Calculations on SnGe (space group I212121) (-1.6% biaxial strain in the (001) plane) with GGA-PBEsol yield a lattice constant a of 6.008 angstrom, a b lattice parameter of 6.012 angstrom, a cell parameter along the c axis of 12.39 angstrom, a theoretical density of 5.680 g cm⁻³, a mean nearest-neighbour distance of 2.562 angstrom and a distance from tin to the closest atom in its first coordination shell of 2.617 angstrom. With SevenNet-0 (machine-learned potential), we obtain for orthorhombic As3N5 (space group Imm2, #44) (+2.4% equibiaxial strain in (100)) a cell volume per atom of 12.6 Å^3/atom. Calculations on monoclinic Si3Sn2 (space group C2/m, #12) (under +2.4% shear between [001] and [010]) with GFN1-xTB (tight binding) yield a strain energy per atom of 1.374 meV/atom and a σ_shear of 0.738 GPa. With GGA-PBE, we obtain for tetragonal InS4SbTl2 (space group P-42c, #112) a directional harmonic mean hole mass ⟨1/m_h*⟩⁻¹ of 0.634 m_e and a relative energy vs. I-42m ordering of -0.068 meV/atom.